Calculated properties

Q: What does r²SCAN+rVV10 give for $\mathrm{Nb_{Zn}}$ in tetragonal Ta$_2$ZnO$_6$ (P4$_2$/mnm) (substituted fraction x = 1/4)?
A: The net spin moment of the cell is 2.906 μB and the largest spin moment on one atom is 1.129 μB.